Formula	Space group	Case	Functional	Remark	Result
ordered In0.5Ga1.5O3(010) surface	Cm	-	band alignment in G0W0 (on r²SCAN's bands)	-	ionisation energy by G0W0 8.58 eV; electron affinity by G0W0 at the most stable face 4.67 eV
ScSbO4(110) surface	Pnc2	-	band alignment in G0W0 (on r²SCAN's bands)	a learned potential puts a cut that couldn't be used 0.38 J/m² lower	ionisation energy by G0W0 8.30 eV; electron affinity by G0W0 3.46 eV
Sr2BiAlO6 (strontium bismuth aluminum oxide)	P2_1/c	(110) face, against: water	band alignment in G0W0 (on r²SCAN's bands)	from the mean of two faces 1.9 eV apart; about 1.7 eV more on a face of like energy; a learned potential puts a cut that couldn't be used 0.31 J/m² lower	ionisation energy by G0W0 6.45 eV; electron affinity by G0W0 3.50 eV; margin for making oxygen at pH 7 by G0W0 1.19 eV
Cd4(SH)S3Cl(001) surface	P2_1/m	-	band alignment in G0W0 (on r²SCAN's bands)	-	ionisation energy by G0W0 7.25 eV; electron affinity by G0W0 at the most stable face 4.30 eV
Y3O3SeF(0001) surface	R-3m	-	band alignment in G0W0 (on r²SCAN's bands)	-	ionisation energy by G0W0 5.81 eV; electron affinity by G0W0 1.70 eV
Ga2Al2Si11C11O6(0001) surface	P3m1	-	band alignment in G0W0 (on r²SCAN's bands)	-	ionisation energy by G0W0 8.37 eV; electron affinity by G0W0 at the most stable face 5.43 eV
TaReO6 (tantalum rhenium oxide)	P4/n	(001) face	band alignment in G0W0 (on r²SCAN's bands)	-	ionisation energy by G0W0 8.49 eV; electron affinity by G0W0 at the most stable face 6.26 eV
ordered Cd0.125Zn0.875P2(010) surface	Pc	-	band alignment in G0W0 (on r²SCAN's bands)	-	ionisation energy by G0W0 5.29 eV; electron affinity by G0W0 at the most stable face 3.19 eV